DFT results

## C4 Si3 Ta1 (space group R3m)
rev-vdW-DF2 results
remark: doubtful: it includes the strain energy of another functional's geometry
ΔHf: -0.1 eV atom⁻¹

## PtTe5 (space group Cmmm)
optPBE-vdW results
ΔHf: -0.1 eV atom⁻¹

## barium magnesium zinc selenide Ba6MgZnSe8 (space group R32)
SG4 results
directionally averaged hole effective mass (harmonic mean): 0.527 m0
arithmetic mean of the Voigt and Reuss shear moduli: 20.64 GPa
Hill-averaged Young's modulus: 52.42 GPa
elastic modulus C11: 74.28 GPa
elastic modulus C12: 25.11 GPa

## Mg-Pd-Ag compound Mg4PdAg (space group P4/mmm)
LDA results
min. optical phonon freq. at Γ (imag. as negative): 62.49 1/cm